At the HSE06 ΔSCF on r2SCAN geometries level, Al on Zn's site next to a vacancy of In in InGaZnO4 (P2/m) (Ga and Zn ordered in rows, charge -2, on the In site with 6 O at 2.15 to 2.21 Å, atom: O with 1 Al at 1.75 Å and 2 In at 2.11 Å, 1.7 Å from the defect) (remark: such values missed their lab check) shows a core-level O 1s binding-energy shift (relative to the same site in the perfect crystal) of -1.01 eV and a core-level O 1s binding-energy shift (relative to the mean over O's sites in the perfect crystal) of -1.25 eV.
According to HSE06 ΔSCF on r2SCAN geometries, phosphorus at the silicon position in alpha-quartz silicon dioxide (P3_221) (charge +1, atom: O with 1 P at 1.53 Å and 1 Si at 1.67 Å, 1.5 Å from the defect) (remark: such values missed their lab check) has a core-level O 1s binding-energy shift (relative to the perfect crystal) of 2.46 eV.
At the LAK ΔSCF on r2SCAN geometries level, an O atom (bonded to 1 Si at 1.61 Å and 1 W at 1.95 Å with an angle of 135°; 2.2 Å into the amorphous SiO2 from the electrode's outer plane) in a stack of W(110)/amorphous SiO2/W(110) with an excess of 1.8 O atoms nm⁻² (remark: atoms' shifts narrowly missed their lab check; one small model of the interface; the stack has a lower, rebuilt form; the shift's zero is unsure by a few tenths of an eV) shows a core-level O 1s binding-energy shift (relative to the mean line 3 to 5.5 Å from the metal in the amorphous SiO2) of -1.71 eV.